r²SCAN+rVV10 run on CdCl₂ (top)/ZrSe₂ (bottom) bilayer with antiparallel alignment and AbC BaC stacking, stacking listed bottom to top, anions in uppercase, layers strained to a common in-plane lattice constant (remark: not checked against measurements) finished: relative stacking energy (AbC AcB set to zero) = 9.03 meV per unit cell, interlayer distance between facing atomic planes = 3.143 angstrom, electrostatic potential jump from the vacuum below to the vacuum above = 39.9 mV, interlayer shear mode (SM) frequency for rigid layers = 13.3 cm-1, layer-breathing mode (LBM) frequency for rigid layers = 30.5 cm-1, interlayer electron transfer (bottom to top) = -0.92 ×10¹² cm⁻²
HSE run on zinc-blende ZnS in F-43m, Ni migration by the interstitial mechanism, path: the lowest for long-range travel, charge 0 (remark: not checked against measurements) finished: migration energy barrier = 0.72 eV, migration volume (positive if pressure raises the barrier) = 0.4 Å3, dE_m/dε for in-plane biaxial strain, (001) plane (ε > 0 in tension, min. over orientations) = -2 meV/%, rate of change of the diffusion barrier with equibiaxial tensile strain in the (001) plane, highest value over orientations = -1 meV/%, min. dE_m/dε over orientations (uniaxial stress ∥ [110], tensile ε > 0) = -19 meV/%, max. dE_m/dε over orientations (uniaxial stress ∥ [110], tensile ε > 0) = 18 meV/%
DD-PBE0 on HSE06 geometries run on zinc-blende SiGe, vanadium interstitial, an ordered alloy, charge 0, spin 1/2, about C3v symmetry, nucleus: Si with 4 Ge at 2.39 to 2.40 Å, 4.6 Å from the atom with the most spin, mean of 6 alike (remark: the ground state is unsure) finished: atomic spin population (Voronoi partitioning) = -0.002 electrons
transition-state theory on ωB97M-V//r²SCAN+rVV10 run on hydroxylated α-Al₂O₃(0001) surface (15.3 bridging OH nm⁻²), reaction O-Al(OiPr)2* + H2O → O-Al(OH)(OiPr)* + iPrOH (co-reactant's ligand exchange; following O-H* + Al(OiPr)3 → O-Al(OiPr)2* + iPrOH; the grafted Al is bonded to one O and two OH of the surface), 1.37 nm² surface cell (remark: r2SCAN+rVV10 missed its lab check on barriers; the products lie above the transition state) finished: log10 of the rate constant in s⁻¹ from the adsorbed state at 300 °C = 9.5, log10 of the rate constant in s⁻¹ from the adsorbed state at 400 °C = 10.0
r²SCAN+rVV10 run on α-cristobalite SiO2(101) with 4.9 Si-H per nm², C atom (in C2H5O2; bonded to 3 H and C) of reacted acetic acid (turned into C2H5O2 (with H from the slab, on Si)), coverage 0.61 per nm² (remark: other products may be lower) finished: interatomic distance between bonded C and H atoms = 1.09 angstrom, r(C-C) = 1.51 angstrom, z − z(top heavy atom of the adsorbate-free surface) = 2.9 angstrom
B3LYP-D4/C-PCM with 12 explicit outer waters run on aqueous [CuF₂(H₂O)₄]⁺ ion, octahedral, S = 1 (remark: a species often fell apart among outer waters) finished: Cu–F bond length (avg.) = 1.921 angstrom, mean Cu–O(H2O) bond length = 2.006 angstrom, number of hydrogen bonds donated to outer-sphere water molecules = 8, count of accepted hydrogen bonds from outer-sphere water = 4
r²SCAN ΔSCF on r²SCAN+rVV10 geometries run on adsorbate-free (111) surface of CoSi₂ with Si/Co/Si as its top three atomic layers, C atom (bonded to H and 2 C; one of 4 alike) of intact adsorbed ZrCp(NMe2)3, coverage = 0.91/nm2 (remark: its lab check passed, but had no case like this; partly dissociated, with a bond stretched by over 18%; the hole is probably overscreened in this small cell; a charge-transfer final state, so the main line may lie higher) finished: C 1s core-level binding energy (CLBE, Fermi-level reference, aligned to one measured peak) = 283.86 eV
HSE06-D3(BJ)//r²SCAN+rVV10 run on (011̄2) InF₃ surface, reaction In(OH)* + F* + H2O(g) → In(OH)2* + HF(g) at a top In atom (originally bonded to 6 F), 1.17 nm² surface cell (remark: not checked against measurements) finished: ΔE_uptake of the ligand = 0.13 eV
r²SCAN with HSE06 band edges run on HfSiO₄ in I4₁/amd, substitutional Pd on the Si site, each chemical potential set to the energy per atom of the pure element (remark: not converged with the cell's size; not checked against measurements) finished: E_form (E_F at midgap) = 10.23 eV, stable charge state q at midgap E_F = -1 e
HSE run on AlN, substitutional Se on the N site, charge 0, spin 1/2, about Cs symmetry, nucleus: Al with 4 N at 1.86 to 1.90 Å, 4.96 Å from the atom with the most spin, mean of 2 alike (remark: the isotropic part lacks core polarization) finished: isotropic ²⁷Al HFCC = 39.7 MHz, b(²⁷Al) = (A_∥ − A_iso)/2 = 1.53 MHz
GGA-PBEsol run on tetragonal ZrO₂ in P42/nmc with La at 6.25% of the cation sites, compensating O vacancies at 1.56% and non-compensating O vacancies at 3.12% of the O sites, σ = 0, single SQS configuration, Zr₃₀La₂O₆₁ (remark: the same calculation in r2SCAN+rVV10 missed its lab check) finished: total energy relative to the ferroelectric orthorhombic phase (Pca21) = -15.3 meV per formula unit
r²SCAN+rVV10 run on bare Ge(111), with adatoms and rest atoms (2×2), etch step Cl2(g) → 2 Cl (each on 1 Ge) (Cl2 breaking its Cl-Cl bond), 1.66 nm² surface cell finished: ΔZPE of reaction, from isolated reactants to product = 0.03 eV
HISS run on an N vacancy with added F near the interface of Al2O3 on GaN(0001), 4.1 Å into the GaN from interface 1, the Ga face, (0001), of GaN against Al2O3 (remark: one site in one model; a metastable level in HSE06; the same calculation in HSE06 missed its lab check) finished: energy of the +2/+1 transition level relative to the valence-band edge of GaN = 3.26 eV, energy of the +1/0 transition level relative to the valence-band edge of GaN = 2.90 eV
RPBE run on adsorbed N₂H₄ on bare Ti(0001), coverage 0.84 per nm², reacted: split into 2 × NH2 (on Ti), 1 N-N bond opened (remark: the same calculation in r2SCAN+rVV10 missed its lab check; the slab's magnetism is unchecked; other products may be lower) finished: reactive adsorption energy E_ads vs. gas-phase adsorbate (more negative = stronger binding) = -4.36 eV
r²SCAN run on O₂ interstitial in melt-quenched amorphous InGaZnO₄ (quench rate: 3 K/ps) (remark: a learned potential made the glass; not checked against measurements; it may sooner change its charge at most sites; a lower hop is often missed; one hop doesn't show how mobile it is; the sites that gave a value needn't be typical) finished: standard deviation across sites adjoining voids of the lowest barrier height ΔE‡ for one-step relocation of O₂ (net charge 0) = 0.75 eV
r²SCAN+rVV10//rev-vdW-DF2 run on SiCl4 adsorbed on Ni/Si-terminated NiSi(111) precovered with 1.9 Me-amd per nm², 1.54 nm² cell, Me-amd: N,N'-dimethylacetamidinate (remark: the same calculation in rev-vdW-DF2 missed its lab check on clean surfaces; the search may have missed a lower arrangement of the layer) finished: adsorption energy E_ads (negative = bound) = -0.56 eV
PBEsol ΔSCF on r²SCAN+rVV10 geometries run on Pd(111) (clean surface), C atom (bonded to O and 2 C, and to Pd of the surface; C-O 1.33 Å, C-C 1.47 to 1.53 Å, C-surface Pd 2.12 Å) of intact adsorbed hexafluoroacetylacetone (enol), coverage = 0.95/nm2 (remark: not checked against measurements) finished: core-level C 1s binding-energy shift (relative to C bonded to O and 2 C in gaseous Hhfac, 1.23, 1.43 and 1.54 Å from its heavy neighbours, after adding the adsorbate-free surface's work function) = -3.27 eV
rev-vdW-DF2 run on Ni(tmeda)Cl₂* + AlH₃* -> Ni(tmeda)Cl* + AlH₃Cl* on the Al-terminated (101̄1) surface of Ni₂Al₃, tmeda: tetramethylethylenediamine (remark: this method missed its lab check; an earlier saddle may be higher) finished: energy barrier measured from the isolated adsorbed reactants = 0.62 eV
HSE run on zinc-blende GaAs in F-43m, Cr on Ga's site, charge 0, spin 3/2, about C3v symmetry, nucleus: As with 4 Ga at 2.45 Å, 6.14 Å from the atom with the most spin, mean of 3 alike (remark: the isotropic part lacks core polarization; in a test radical the isotropic part was over 25% off the all-electron value) finished: isotropic part of the ⁷⁵As hyperfine interaction = 7.16 MHz, ⁷⁵As anisotropic hyperfine constant b (A∥ = a + 2b) = 0.27 MHz
r²SCAN+rVV10 run on monolayer α-In₂Se₃-type In₂SSe₂ whose planes run Se, In, S, In, Se from the bottom, in a form that is polar, but stacked as AbBaC, on the polar form's lattice (remark: not checked against measurements) finished: energy measured from that of the polar configuration = 8.13 meV per 5-atom cell
DD-PBE0 on HSE06 geometries run on HfO2 in Pca21, La on Hf's site, charge +2, spin 3/2, about C1 symmetry, nucleus: O with 3 Hf at 2.14 to 2.27 Å and 1 O at 2.29 Å, with the most spin (remark: a lower, rearranged state exists; the ground state is unsure; the defect's images may have set the spin's place; the electron may be partly the host's own) finished: Fermi contact hyperfine coupling a_iso of ¹⁷O = -17.9 MHz, ¹⁷O dipolar hyperfine coupling T (A∥ = a_iso + 2T) = -30.5 MHz, C_Q(¹⁷O) = -8.76 MHz, atomic spin population (Voronoi partitioning) = 0.589 electrons
r²SCAN ΔSCF on r²SCAN+rVV10 geometries run on hydroxylated wz-ZnO(0001) (5.6 μ-OH nm⁻²), surface Zn atom (bonded to 4 O; 1.3 Å below the adsorbate-free surface's top heavy atom; one of 2 alike) beside intact adsorbed BF3, coverage = 0.92/nm2 (remark: its lab check passed, but had no case like this; the slab has an unscreened polarization field; the slab's own field lowers the top's lines by roughly 0.2 eV against the substrate's; its calibration, in a metal, may not carry over; a bond of the surface opens) finished: Zn 2p3/2 core ionization energy (relative to the vacuum level of the surface with no adsorbate, calibrated using one experimental peak) = 1024.44 eV
r²SCAN+rVV10 run on clean β-Si₃N₄(0001) surface, F atom (bonded to Si of the surface; F-surface Si 1.61 Å) of reacted MoF6 (split into F3Mo (on N) and 3 × F (on Si)), coverage = 0.67/nm2 (remark: the surface is metastable, as it has a lower form; other products may be lower) finished: z − z(top heavy atom of the adsorbate-free surface) = -0.4 angstrom
ωB97M-V//ωB97X-D3(BJ) run on reactant complex (RC) of the protolysis HfI₄(g) + CH₃SH(g) → Hf(CH₃S)I₃(g) + HI(g), total electron spin 0 (remark: not checked against measurements) finished: ΔH_298 with respect to the isolated reactants = -57.2 kJ/mol
PBE0-D3(BJ)//ωB97X-D3(BJ) run on reaction of SiHClF₂ with HF to form SiHF₃ and HCl in the gas phase finished: H(products) − H(reactants) at 298 K = -50.1 kJ/mol
PBEsol on r²SCAN geometries run on Zr in P6₃/mmc, vacancy-mediated Sc diffusion, occupying the Zr lattice site, associated with a missing Zr atom (remark: the same calculation in r2SCAN missed its lab check on differences between solutes) finished: activation energy of diffusion with equilibrium vacancies = 2.78 eV, activation energy of diffusion at a fixed vacancy concentration = 0.61 eV
ωB97M-V/C-PCM//B3LYP-D4 run on OH⁻-induced splitting of Si(GeH₃)(OH)₂-GeH₃ (SiGe model cluster) at its Si–Ge bond under aqueous conditions, 4 additional explicit water molecules, 1 M etchant, associative mechanism (remark: this method missed its lab check; ωB97M-V's barriers for Ge and SiGe are far above those from measured etch rates) finished: Gibbs energy of activation at 25 °C taken as the largest increase from the reactants or any preceding minimum = 50.1 kJ/mol, log10 of the Eyring rate constant per bond (s⁻¹) at 25 °C and 1 M etchant = 4.0
optB88-vdW//rev-vdW-DF2 run on Co(tmeda)Cl2 adsorbed on Co/Si-terminated CoSi(100) precovered with 20.5 Co per nm², 1.56 nm² cell, tmeda: tetramethylethylenediamine (remark: the same calculation in rev-vdW-DF2 missed its lab check on clean surfaces; an adsorbed state may be short-lived; it may split as it lands; the clean surface was searched harder than the layer; it binds differently on the clean surface) finished: change in adsorption energy relative to the clean surface (positive = weaker binding) = 0.39 eV
PBE0-D3(BJ) on r²SCAN+rVV10 geometries run on glassy GeSe, reaction Ge-Se + H2O → Ge-OH + H-Se of one molecule with one Ge-Se bond, cleavage of one 2.43 Å bond selected for a low-lying TS, attacked Ge coordinated to 2 Se and 2 Ge, departing Se to 2 Ge, bond angle 94° at that Se (remark: barely checked against measurements; a learned potential made the glass; probably about 0.2 eV too low, to judge by coupled cluster on molecules; the highest of 2 saddles) finished: TS energy (relative to the isolated molecule and bare glass) = 0.64 eV, E_act with respect to the molecule's most favorable state next to the bond = 0.84 eV
r²SCAN with semicore states run on In-Ga-O in the amorphous phase (In:Ga at. ratio 2:1), In atom (bonded to 6 O at 2.09 to 2.40 Å), undefected host, quenched structure no. 3 (remark: such values missed their lab check, which had only other elements; a learned potential made the glass) finished: ¹¹⁵In quadrupolar coupling constant C_Q = -200 MHz
HSE06 on r²SCAN geometries run on Ga-Zn-O in the amorphous phase (Ga:Zn at. ratio 1:5), O atom (bonded to 4 Zn; 2.91 Å from the defect) at an O vacancy holding one H (charge -1; as H on metal; the missing O was bonded to 5 Zn; nearest metals Zn at 2.0 Å, Zn at 2.0 Å, Zn at 2.2 Å, Zn at 2.4 Å and Zn at 2.5 Å) (remark: such values missed their lab check; a learned potential made the glass; it may ionize in a larger cell; metals trap two of the electrons, and in HSE06 such forms are almost never as stable as charge +1; the sign means little, as η is near 1) finished: ¹⁷O quadrupolar coupling constant C_Q = -3.32 MHz
r²SCAN+rVV10 run on Al₄Sb₃As in P4̄3m, substitutional Ca on the Al site, ordered alloy finished: Bader charge of the Ca atom in charge state 0 = 1.40 e, Bader charge of the Ca atom in charge state -1 = 1.40 e